Within PBEsol, Sn2CoMn in Fm-3m, no. 225 (remark: not the ground state) is found to have a density of electronic states g(E) within roughly 0.2 eV on either side of the Fermi level of 1.482 states/eV per atom, an average vF of 2.156 10⁵ m/s, a spin polarization near EF of -55.56 % and a largest atomic spin magnetic moment of 2.532 μ_B.